Computed values

1. As1 Ba1 Lu1 O6 Sr1 (#216): LDA volume 13 Å³ per atom
2. KLaTi2O6 (Imm2): MACE-MPA-0 (machine-learned potential) volume 12 Å³ per atom
3. LaAgSb (lanthanum silver antimonide) (#194): AM05 volume 26 Å³ per atom
4. Pb3 S3 Te1 Zn1 (#6): rMS-RPBEl volume 33 Å³ per atom
5. Ti4PdPt3Ge4 (titanium palladium platinum germanide) (#215): r²SCAN volume 17 Å³ per atom
6. CuPt intermetallic (#166): r²SCAN volume 14 Å³ per atom
7. ordered Ta0.6Nb0.4 (#166): OFR2 volume 18 Å³ per atom
8. Sr2TaNbO7 (strontium tantalum niobium oxide) (#8): r²SCAN-L volume 18 Å³ per atom